Computed values

r2SCAN predicts that an ordered alloy with C on 1 of 8 N sites in AlN in P63mc (wurtzite structure, neutral Al8N7C cell of symmetry Cm, in tension along [0001], other stresses relaxed) (remark: the structure may change to another form before the highest stress; the cell distorts with no load, and only one orientation of that was followed) has an Al-N bond length (most elongated bond of this type) under a tensile strain of 3.4% of 1.936 angstrom, an Al-N bond length (most elongated bond of this type) under a tensile strain of 5.9% of 1.970 angstrom, an Al-N bond length (most elongated bond of this type) under a tensile strain of 8.4% of 2.011 angstrom, an Al-N bond length (most elongated bond of this type) under a tensile strain of 10.9% of 2.065 angstrom, an Al-N bond length (most elongated bond of this type) under a tensile strain of 13.4% of 2.139 angstrom and an Al-N bond length (most elongated bond of this type) under a tensile strain of 15.9% of 2.263 angstrom.